DFT results

IrSb2 (space group P21/c), As on Sb's site, site 4e at 0.16 0.64 0.32, in the growth that favours it most
functional: r²SCAN with HSE06 band edges
remark: further charges may be stable
formation energy with Fermi level at valence band top (charge 0): 0.25 eV

NbRhGe (space group F-43m), Rh vacancy, in the growth that favours it most
functional: r²SCAN with HSE06 band edges
formation energy with Fermi level at valence band top (charge +1): 1.20 eV
formation energy with Fermi level at valence band top (charge 0): 2.51 eV

AgZn₂InTe₄ (space group I4̄2m), Sn(In), in the growth that favours it most
functional: r²SCAN+rVV10 with HSE06 band edges
formation energy with Fermi level at valence band top (charge +1): -0.09 eV
formation energy with Fermi level at valence band top (charge 0): 0.90 eV
formation energy with Fermi level at valence band top (charge -1): 2.23 eV

CuAlTeS (space group Cc), N(Te), in the growth that favours it most
functional: r²SCAN with HSE06 band edges
formation energy with Fermi level at valence band top (charge 0): 3.19 eV
formation energy with Fermi level at valence band top (charge -1): 3.27 eV

BaMgTe2O7 (space group Ama2), S on O's site, site 8c at 0.01 0.14 0.69, in the growth that favours it most
functional: r²SCAN with HSE06 band edges
remark: further charges may be stable
formation energy with Fermi level at valence band top (charge +2): 2.33 eV
formation energy with Fermi level at valence band top (charge +1): 4.38 eV
formation energy with Fermi level at valence band top (charge 0): 5.74 eV

Mg2SiSe4 (space group Pnma), interstitial Se, in the growth that favours it most
functional: r²SCAN with HSE06 band edges
formation energy with Fermi level at valence band top (charge -2): 6.59 eV

alpha-magnesium orthosilicate, F(O), site 8d at 0.16 0.53 0.28, in the growth that favours it most
functional: r²SCAN with HSE06 band edges
formation energy with Fermi level at valence band top (charge +1): -2.84 eV
formation energy with Fermi level at valence band top (charge 0): 2.75 eV
formation energy with Fermi level at valence band top (charge -1): 7.88 eV

pectolite (NaCa₂Si₃O₈(OH)), Al(Si), site 2i at 0.15 0.55 0.78, in the growth that favours it most
functional: r²SCAN with HSE06 band edges
formation energy with Fermi level at valence band top (charge +2): 2.75 eV
formation energy with Fermi level at valence band top (charge +1): 2.17 eV
formation energy with Fermi level at valence band top (charge 0): 2.16 eV
formation energy with Fermi level at valence band top (charge -1): 3.25 eV